Te2SeSO8 in Cm by r2SCAN+D4 -> V/N 15.0 Å3/atom
Zn2AlSbSO5 in P1 by DFT-PBEsol -> polycrystalline transverse sound velocity 3.217 km/s, Debye temperature (elastic) 469.6 K
TiW2SiC4 in P3m1, biaxial ε∥ = +1%, (0001) plane by BEEF-vdW -> V/N 12.5 Å3/atom
Nb2NaKO6 in Pm, under biaxial strain of -2.25% in the (001) plane, other dimensions fixed by DFT-PBEsol -> theoretical direct band gap 2.620 eV
Au2AgZn in P4/mmm, at 12 GPa by DFT-HSE06 -> DOS within ~0.2 eV of EF 0.242 states/eV per atom, average electron speed at the Fermi level 11.36 10⁵ m/s
Pt2Mo5Ti in P-4m2 by BEEF-vdW -> ΔHf -0.20 eV per atom
Al2Ca3As4 in C2/c, biaxial ε∥ = +2.4%, (010) plane by DFT-HSE06 -> frequency of the lowest Γ-point optical mode (negative values denote imaginary frequencies) 51.65 1/cm
MoWSrBaO8 in I-4 by DD-RSH-CAM+SOC -> theoretical band gap 7.69 eV
Zn5STe4 in I-4m2 by DFT-r2SCAN -> V/N 26.6 Å3/atom
Cr2Ta3 in I4/mmm by DFT-PBEsol -> DOS within ~0.2 eV of EF 1.124 states/eV per atom, shear modulus (VRH average) 53.91 GPa, isotropic Young's modulus in the Voigt–Reuss–Hill (VRH) scheme 149.9 GPa, second-order elastic constant C11 361.7 GPa, second-order elastic constant C12 156.3 GPa, second-order elastic constant C13 165.1 GPa
Sr2AuSb in P4/mmm by vdW-DF3-opt1 -> V/N 29.2 Å3/atom
half-Heusler CoTiSb, uniaxial [110] strain of -1% by rSCAN -> ΔE vs. the undeformed cell 1.166 meV/atom, applied uniaxial stress (σ > 0 for tension) -2.090 GPa
Ni2CoBa6Ge3 in Cm by DFT-HSE06 (remark: doubtful) -> largest on-site spin moment 2.009 μB, energy relative to the composition-weighted average of Ba2NiGe and Ba2CoGe in their R3m forms 4.234 meV/atom
ZnFe6Ge in P4/mmm, biaxial ε∥ = +1.6%, (001) plane by SevenNet-0 (machine-learned potential) -> V/N 12.3 Å3/atom
MoHf5 in Cmmm, in the Ta5Mo lattice by DFT-HSE06 -> frequency of the lowest Γ-point optical mode (negative values denote imaginary frequencies) -27.70 1/cm
KTlCl2 in R-3m by HSE12s -> theoretical direct band gap 4.704 eV
Hf3ZrN4Se2 in Cm by DFT-HSE06 -> average distance d_avg from Hf to the 4 nearest atoms 2.135 Å, average distance d_avg from Zr to the 4 nearest atoms 2.146 Å
CsAlSe3 in Cc, -0.8% biaxial strain in the (001) plane by DFT-HSE06 -> theoretical band gap 2.83 eV
ZnHg2SnTe4 in P3m1 by PET-OMat-S+D3(BJ) (machine-learned potential) -> V/N 35.4 Å3/atom
Ti2GeN in R-3m by rVV10 -> V/N 13.5 Å3/atom
Zn2Hg3STe4 in Cm by DFT-HSE06 -> V/N 30.6 Å3/atom
MoVSi3Ge in Cm, biaxial ε∥ = +3%, (100) plane by vdW-DF2 -> V/N 15.4 Å3/atom
GeSnO4 in P2/c by DFT-HSE06 -> theoretical direct band gap 3.481 eV
Ga2Te3 in Cm by DFT-r2SCAN (remark: doubtful) -> static dielectric constant ε0 12.1